Simulation summary

[DFT-r2SCAN] WAlO4 (Cmmm), -1% isotropic strain within the (001) plane (remark: without LO-TO splitting): highest optical phonon frequency at Γ = 914 cm⁻¹
[MACE-MPA-0 (machine-learned potential)] SrMgC2O6 (R-3) (remark: without LO-TO splitting): highest optical phonon frequency at Γ = 1393 cm⁻¹
[DFT-PBEsol] CdZn3Se3Te (P3m1), +0.75% strain applied along the [11-20] axis (remark: without LO-TO splitting): highest optical phonon frequency at Γ = 222 cm⁻¹
[rev-vdW-DF2] BeC2 (P42/mnm) (remark: without LO-TO splitting): highest optical phonon frequency at Γ = 1925 cm⁻¹
[DFT-r2SCAN] Ga4AlSb5 (I-4) (remark: without LO-TO splitting): highest optical phonon frequency at Γ = 305 cm⁻¹
[DFT-PBEsol] PdC2 (Pa-3) (remark: without LO-TO splitting): highest optical phonon frequency at Γ = 1417 cm⁻¹
[DFT-PBEsol] Hf2GaSb3 (P-4m2) (remark: without LO-TO splitting): highest optical phonon frequency at Γ = 202 cm⁻¹
[DFT-PBEsol] BaCa (Cmmm), fixed BaSr cell (remark: without LO-TO splitting): highest optical phonon frequency at Γ = 99 cm⁻¹
[DFT-PBEsol] hR24-WB3 (R-3m) (remark: without LO-TO splitting): highest optical phonon frequency at Γ = 984 cm⁻¹
[SevenNet-l3i5 (machine-learned potential)] LiIBr2 (P63/mmc) (remark: without LO-TO splitting): highest optical phonon frequency at Γ = 216 cm⁻¹
[DFT-PBEsol] TiSi3C4 (P-4m2), P = 16 GPa (remark: without LO-TO splitting): highest optical phonon frequency at Γ = 918 cm⁻¹
[SevenNet-0 (machine-learned potential)] CuGaAl (F-43m) (remark: without LO-TO splitting): highest optical phonon frequency at Γ = 242 cm⁻¹
[DFT-PBEsol] ScInBiO2 (I4mm), -1.2% biaxial strain in the (001) plane (remark: without LO-TO splitting): highest optical phonon frequency at Γ = 568 cm⁻¹
[DFT-PBEsol] D022 VNi3 (I4/mmm) (remark: without LO-TO splitting): highest optical phonon frequency at Γ = 279 cm⁻¹
[DFT-r2SCAN] CsRbNa2Ti2O6 (Amm2) (remark: without LO-TO splitting): highest optical phonon frequency at Γ = 810 cm⁻¹
[PET-OMAD-S (machine-learned potential)] zinc-blende MgSe (F-43m), at 1 GPa (remark: without LO-TO splitting): highest optical phonon frequency at Γ = 275 cm⁻¹
[DFT-HSE06] bismuth oxytelluride (I4/mmm) (remark: without LO-TO splitting): highest optical phonon frequency at Γ = 399 cm⁻¹
[PET-OMAD-S (machine-learned potential)] rock-salt YN (Fm-3m), +3% uniaxial strain along [001] (remark: without LO-TO splitting): highest optical phonon frequency at Γ = 260 cm⁻¹
[DFT-r2SCAN] GaAl4N5 (Immm), P = 6 GPa (remark: without LO-TO splitting): highest optical phonon frequency at Γ = 821 cm⁻¹
[rVV10] HfZrTiS6 (P3m1) (remark: without LO-TO splitting): highest optical phonon frequency at Γ = 346 cm⁻¹
[DFT-PBEsol] CoIr3Sb4Se4 (R3), fixed CoIr3Sb4Te4 cell (remark: without LO-TO splitting): highest optical phonon frequency at Γ = 215 cm⁻¹
[DFT-PBEsol] TaNb3TiN5 (P3m1) (remark: without LO-TO splitting): highest optical phonon frequency at Γ = 634 cm⁻¹
[DFT-PBEsol] Y2IrCuC (P4/mmm) (remark: without LO-TO splitting): highest optical phonon frequency at Γ = 881 cm⁻¹
[PBE0-1/3] Sn3Si2Ge (Imm2), -1.5% biaxial strain in (001), no Poisson relaxation (remark: without LO-TO splitting): highest optical phonon frequency at Γ = 417 cm⁻¹